Computed values

We ran DFT-r2SCAN on D019 Fe3Ga (space group P63/mmc) and found that its volumetric mass density is 8.11 g/cc, its E_compound − E_competing phases is 39 meV per atom, its atomization energy per atom is 4.29 eV per atom and its density of states at the Fermi level is 0.48 per eV per atom. We ran DFT-r2SCAN on the (20-1) surface of ScHf6N (space group C2/c) and found that its electron work function is 4.4 eV.